{"compound": "NiCu2Si", "space_group": "I-4m2", "system": "(100) surface, 9.0 Å film", "method": "r²SCAN+rVV10", "workfunction [eV]": 4.8}
{"compound": "MgCr5Se8", "space_group": "F-43m", "method": "SevenNet-0 (machine-learned potential)", "E_f [eV/atom]": -0.6}
{"compound": "(100)-oriented D0a NbPt3 surface", "system": "6.8-Å-thick slab", "method": "LDA", "electronic DOS in a window of about ±0.2 eV centered on the Fermi energy [states/eV per atom]": 0.497}
{"compound": "(010)-oriented Cu2In2Sb surface", "space_group": "C2/m", "system": "11.5-Å-thick slab", "method": "PBEsol", "average distance from each atom to its closest neighbor [Å]": 2.527, "film thickness measured between the outermost atomic centers [Å]": 9.341, "minimum distance between any two atoms [Å]": 2.341}